* rhombohedral ZnFe2HfO6 in R3, rhombohedral, +2.25% shear strain between [0001] and [11-20]: PBE mean nearest-neighbor separation 1.968 angstrom, shortest O–neighbor distance in the first coordination shell 1.945 angstrom, maximum first-shell O–neighbour separation r_max 2.291 angstrom
* monoclinic ordered Hf0.25Ti0.75O2 in Cm, monoclinic, +3.6% biaxial strain in the (001) plane, other dimensions held: PBEsol mean nearest-neighbor separation 1.883 angstrom, shortest O–neighbor distance in the first coordination shell 1.745 angstrom, maximum first-shell O–neighbour separation r_max 2.510 angstrom
* monoclinic ordered GaP0.375As0.375Sb0.25 in Pm, monoclinic, +5.4% shear strain between [001] and [010]: r2SCAN mean nearest-neighbor separation 2.419 angstrom, shortest Sb–neighbor distance in the first coordination shell 2.555 angstrom, maximum first-shell Sb–neighbour separation r_max 2.623 angstrom
* Bi3SbS3Te3, atomically thin sheet, +2% biaxial strain in its plane: PBE mean nearest-neighbor separation 2.938 angstrom, thickness between the outermost atoms 7.056 angstrom, shortest Te–neighbor distance in the first coordination shell 3.010 angstrom, maximum first-shell Te–neighbour separation r_max 3.081 angstrom
* WS2, sheet, +0.8% biaxial strain in its plane: r2SCAN mean nearest-neighbor separation 2.416 angstrom, thickness between the outermost atoms 3.102 angstrom, shortest W–neighbor distance in the first coordination shell 2.416 angstrom, maximum first-shell W–neighbour separation r_max 2.416 angstrom
* TaWMoP3 in Cm, -3% biaxial strain in the (100) plane, other dimensions held: PBE mean nearest-neighbor separation 2.409 angstrom, shortest P–neighbor distance in the first coordination shell 2.391 angstrom, maximum first-shell P–neighbour separation r_max 2.493 angstrom
* trigonal TiSiC2 in P3m1, trigonal, on the lattice of ZrSiC2: PBEsol mean nearest-neighbor separation 2.012 angstrom, average distance from the Ti site to its 4 nearest neighbors 2.088 angstrom
* cubic MgPt2 in Fd-3m, cubic, on the lattice of NaPt2: PBE mean nearest-neighbor separation 2.833 angstrom, average distance from the Mg site to its 16 nearest neighbors 3.176 angstrom
* rhombohedral copper gallium sulfide in R-3m, rhombohedral, +3% biaxial strain in the (0001) plane, other dimensions held: r2SCAN mean nearest-neighbor separation 2.543 angstrom, shortest Ga–neighbor distance in the first coordination shell 2.537 angstrom, maximum first-shell Ga–neighbour separation r_max 2.537 angstrom
* SnPtSe4, atomically thin sheet, on the lattice of SnPtS4: PBEsol mean nearest-neighbor separation 2.513 angstrom, thickness between the outermost atoms 3.147 angstrom, average distance from the Se site to its 3 nearest neighbors 2.568 angstrom
* AuZn3 in P-6m2, on the lattice of AuCu3: PBEsol mean nearest-neighbor separation 2.589 angstrom, average distance from the Zn site to its 12 nearest neighbors 2.652 angstrom
* monoclinic Nb2TiVO8 in C2/m, monoclinic, +4.5% shear strain between [010] and [001]: PBE mean nearest-neighbor separation 1.998 angstrom, shortest Nb–neighbor distance in the first coordination shell 2.002 angstrom, maximum first-shell Nb–neighbour separation r_max 2.034 angstrom
* hexagonal BaTiTe3 in P6_3/mmc, hexagonal, +2% biaxial strain in the (0001) plane, other dimensions held: r2SCAN mean nearest-neighbor separation 3.010 angstrom, shortest Te–neighbor distance in the first coordination shell 2.789 angstrom, maximum first-shell Te–neighbour separation r_max 2.789 angstrom
* ordered SiAs0.5P0.5, atomically thin sheet, +2% biaxial strain in its plane: PBE mean nearest-neighbor separation 2.330 angstrom, thickness between the outermost atoms 4.710 angstrom, shortest Si–neighbor distance in the first coordination shell 2.281 angstrom, maximum first-shell Si–neighbour separation r_max 2.453 angstrom
* MgGeO3 in Cm, +1% uniaxial strain along [100], other dimensions held: r2SCAN mean nearest-neighbor separation 1.828 angstrom, shortest O–neighbor distance in the first coordination shell 1.720 angstrom
* monoclinic HfTaC2 in Pm, monoclinic, +3% shear strain between [001] and [010]: r2SCAN mean nearest-neighbor separation 2.236 angstrom, shortest Hf–neighbor distance in the first coordination shell 2.258 angstrom, maximum first-shell Hf–neighbour separation r_max 2.336 angstrom
* trigonal Sn4C3Ge in P3m1, trigonal, +1.5% uniaxial strain along [0001], other dimensions held: rev-vdW-DF2 mean nearest-neighbor separation 2.271 angstrom, shortest Ge–neighbor distance in the first coordination shell 2.574 angstrom, maximum first-shell Ge–neighbour separation r_max 2.722 angstrom
* orthorhombic ordered Ga0.125Al0.875 in Cmmm, orthorhombic, -3% uniaxial strain along [010], other dimensions held: PBEsol (remark: doubtful: the k-mesh, or the interpolation on it, may be too coarse) mean nearest-neighbor separation 2.747 angstrom, shortest Al–neighbor distance in the first coordination shell 2.740 angstrom, maximum first-shell Al–neighbour separation r_max 2.868 angstrom
* tetragonal PtNiCo2 in P4mm, tetragonal, on the lattice of PtNiSi2: PBEsol mean nearest-neighbor separation 2.386 angstrom, average distance from the Co site to its 10 nearest neighbors 2.565 angstrom
* cubic BePd in Pm-3m, cubic, on the lattice of BeNi: PBEsol mean nearest-neighbor separation 2.238 angstrom, average distance from the Pd site to its 8 nearest neighbors 2.238 angstrom
* monoclinic Al6Ga2P7N in Cm, monoclinic, +4.5% shear strain between [001] and [010]: PBE mean nearest-neighbor separation 2.235 angstrom, shortest Al–neighbor distance in the first coordination shell 1.953 angstrom
* tetragonal Yb2SnTiO6 in P4/mmm, tetragonal, on the lattice of Eu2SnTiO6: PBEsol mean nearest-neighbor separation 2.106 angstrom, average distance from the Yb site to its 12 nearest neighbors 2.810 angstrom
* trigonal Ge2SbGaTe5 in P3m1, trigonal, +1.5% biaxial strain in the (0001) plane, other dimensions held: rev-vdW-DF2 mean nearest-neighbor separation 2.948 angstrom, shortest Sb–neighbor distance in the first coordination shell 3.018 angstrom, maximum first-shell Sb–neighbour separation r_max 3.204 angstrom
* VTiCoSi2 in I-4m2, on the lattice of ZrTiCoSi2: PBE mean nearest-neighbor separation 2.471 angstrom, average distance from the V site to its 16 nearest neighbors 3.099 angstrom